compound & symmetry & system & theory & remark & result \\
\hline
In$_2$Sc$_3$GaN$_6$ & Cm & - & LDA & doubtful & harmonic average of the effective mass of holes over crystal directions 2.222 mₑ \\
Al$_3$GaSb$_3$As & R3m & - & revPBE & - & harmonic average of the effective mass of holes over crystal directions 0.119 mₑ; ΔH$_{mix}$ relative to Al$_3$GaSb$_4$ (P$\bar{4}$3m) and Al$_3$GaAs$_4$ (P$\bar{4}$3m) 22.08 meV per atom \\
In4TeSe2S & Cm & - & PBE & - & harmonic average of the effective mass of holes over crystal directions 0.205 mₑ \\
Al2GaInO6 & Cm & - & PBE & doubtful & harmonic average of the effective mass of holes over crystal directions 3.751 mₑ \\
SnBiSbTe$_4$ & R3m & free-standing 2D crystal, 2-layer-thick film & rev-vdW-DF2 & - & harmonic average of the effective mass of holes over crystal directions 0.369 mₑ \\
YIn3Ga3AlN8 & Pm & - & PBE & - & harmonic average of the effective mass of holes over crystal directions 0.327 mₑ; ΔH$_{mix}$ relative to In$_4$Ga$_3$AlN$_8$ (Pm) and Y$_4$Ga$_3$AlN$_8$ (Pm) 6.508 meV per atom \\
TiGe2O6 & C2 & - & PBE+U & doubtful & harmonic average of the effective mass of holes over crystal directions 4.164 mₑ \\
β-ZrNCl & - & - & LDA & - & harmonic average of the effective mass of holes over crystal directions 0.893 mₑ \\
Sn$_3$GeS$_6$Se$_2$ & P1 & - & r2SCAN+D3(BJ) & doubtful & harmonic average of the effective mass of holes over crystal directions 0.705 mₑ \\
β-Sn$_3$N$_4$ & - & - & r2SCAN & doubtful & harmonic average of the effective mass of holes over crystal directions 2.354 mₑ \\
CsPbICl2 & P4/mmm & - & PBE & - & harmonic average of the effective mass of holes over crystal directions 0.196 mₑ; largest normal-mode wavenumber at the simulation cell's Brillouin-zone center 92.10 cm⁻¹; G$_{Hill}$ 8.51 GPa; Young's modulus E in the Hill approximation 22.18 GPa; Poisson's ratio (Hill) 0.304; longitudinal acoustic velocity (polycrystalline average) 2.701 km s⁻¹ \\
InSbSe$_3$ & R3m & - & PBE+D4 & - & harmonic average of the effective mass of holes over crystal directions 0.356 mₑ; G$_{Hill}$ 18.35 GPa; Young's modulus E in the Hill approximation 47.55 GPa; second-order elastic constant C$_{11}$ 86.96 GPa; second-order elastic constant C$_{12}$ 35.42 GPa \\
In$_3$Al$_2$P$_2$As$_3$ & Cm & - & PBEsol & - & harmonic average of the effective mass of holes over crystal directions 0.149 mₑ; G$_{Hill}$ 33.59 GPa; Young's modulus E in the Hill approximation 86.26 GPa; Poisson's ratio (Hill) 0.284; empirically predicted hardness H$_V$ 5.072 GPa \\
SnPtS$_2$Se$_2$ & Pm & free-standing 2D crystal, 3-layer-thick film & PBE & - & harmonic average of the effective mass of holes over crystal directions 0.709 mₑ \\
Mg$_3$Al$_2$S$_6$ & Pnnm & - & PBE+D3(BJ) & - & harmonic average of the effective mass of holes over crystal directions 0.999 mₑ \\
MgZnGe$_2$O$_6$ & R3 & - & r2SCAN & - & harmonic average of the effective mass of holes over crystal directions 2.277 mₑ \\